Simulation summary

clean TiN(100), reaction [C6H6N]* + TiI4 → I* + [C6H6N]TiI3* at a full inhibitor layer of aniline (bound by aniline → C6H6N* + ½ H2; 4.5 per nm²), less one molecule per cell,, 1.78 nm² cell, gas at 10 Pa by transition-state theory on optB88-vdW//r2SCAN+rVV10 (remark: not checked against measurements; a product has no bond to the surface, and might desorb; other bonds change too; the product can fall back, so it assumes a further step that takes 1 s; with estimated vibrations) => log10 of the net rate per site in s⁻¹ at 250 °C, ignoring competing reactions -6.3, log10 of the net rate per site in s⁻¹ at 400 °C, ignoring competing reactions -8.0, log10 of the net rate per site in s⁻¹ at 550 °C, ignoring competing reactions -9.0